Within MACE-MPA-0 (machine-learned potential), Mg₂HgTe₃ in Cc is found to have a Voigt–Reuss–Hill shear modulus of 13.17 GPa, an E_VRH of 34.96 GPa and a Poisson's ratio (Hill) of 0.327. Within r²SCAN, CdInPSe in R3m is found to have a Voigt–Reuss–Hill shear modulus of 24.35 GPa, an E_VRH of 64.38 GPa, a c11 of 98.49 GPa, a c12 of 42.39 GPa, a c13 of 37.97 GPa and a c33 of 109.1 GPa.